Computed values

| Compound | System | Functional | Remark | Log10 of the rate constant of molecular desorption in s⁻¹ (150 °C) |
|---|---|---|---|---|
| methylated amorphous SiO2 (a model of SiOCH), with 2.8 Si-CH3 and 1.4 OH per nm² | tetrakis(dimethylamido)zirconium adsorbed, 1.45 nm² cell | transition-state theory on rev-vdW-DF2//r2SCAN+rVV10 | not checked against measurements; one patch of a glass that a learned potential made; the slab may have a lower form | 11.6 |